DFT results

r2SCAN meta-GGA gives the (1 1 0) surface plane of triclinic PdSeI₂ (#2) (10.7 Å film) an ionization potential of 5.91 eV.